{"formula": "C54 TiSi2 with Ti substituted on Si sites at the (113) twin boundary", "case": "one antisite atom per 0.72 nm², with a the shortest axis and c the longest", "xc": "r2SCAN", "remark": "not checked against measurements", "ΔE_seg for the lowest-energy segregation site, bulk TiSi2 substitutional reference (negative = attractive) [eV]": -1.84}